compound, space group, system, theory, remark, result
PtAgCu6, P4/mmm, -, rev-vdW-DF2, doubtful, density of states within about 0.2 eV of the Fermi level 0.271 states/eV per atom
D024 TiPt₃, P6₃/mmc, -2% (0001) biaxial strain, r²SCAN-L, "doubtful: the average over energy may be far from the value at the Fermi level itself, and can even change the other way", density of states within about 0.4 eV of the Fermi level 0.556 states/eV per atom